Computed values

triclinic Cu1 F7 Ga1 Sc1 (P-1) by r2SCAN+D4 => calculated E<sub>g</sub> 2.34 eV
rhombohedral Be1 Ga1 N1 S1 (R3m) by DFT-r2SCAN => calculated E<sub>g</sub> 1.99 eV
Zn2O(TeO3) (P213) by DFT-HSE06 => calculated E<sub>g</sub> 4.31 eV
stannite Cu<sub>2</sub>ZnSiTe<sub>4</sub> by DFT-HSE06 => calculated E<sub>g</sub> 1.02 eV; vs experimental value: band gap = 1.47 eV (stannite, 300 K, direct)
trigonal As2 Ge3 Hg1 Si4 (P-3m1) by r2SCAN+rVV10 => calculated E<sub>g</sub> 0.31 eV
CsTmCoS3 (Cmcm) by r2SCAN+rVV10 (remark: 4f levels left out) => calculated E<sub>g</sub> 1.01 eV
AgTe (Pbca) by DFT-HSE06 => calculated E<sub>g</sub> 0.98 eV; vs experimental value: AgTe (orthorhombic, Pnma): band gap = 0.73 eV
orthorhombic B1 Dy1 O3 (Pnma) by DFT-HSE06 (remark: 4f levels left out) => calculated E<sub>g</sub> 6.61 eV
orthorhombic B2 Mg1 Ni3 (Cccm) by DFT-r2SCAN => calculated E<sub>g</sub> 0.00 eV
trigonal Mg10 Ni9 O21 (P-3c1) by r2SCAN+U => calculated E<sub>g</sub> 1.41 eV
trigonal Ag2 Ir1 Rh1 S4 (P-3m1) by DFT-HSE06 => calculated E<sub>g</sub> 1.76 eV
trigonal Al2 O1 Rb2 S6 Y2 (P-31m) by DFT-HSE06 => calculated E<sub>g</sub> 3.43 eV